DFT results

Crystal  Symmetry  Theory  Average formation energy E_f for a vacancy set [eV]
trigonal Sr14Mg27Sb28  P3  DFT-r2SCAN  1.74
hexagonal Zr2Co3Al  P63/mmc  DFT-r2SCAN  1.91